DFT results

r²SCAN on r²SCAN+rVV10 geometries run on Ir(111) (clean surface), surface Ir atom (bonded to 9 Ir, and to 2 C of the adsorbate; 0.2 Å above the adsorbate-free surface's top heavy atom) beside intact adsorbed CpH, at a coverage of 0.98/nm² finished: Bader charge of Ir (ground state) = 0.05 e, Bader charge of Ir (with the core hole, counting its charge) = -0.11 e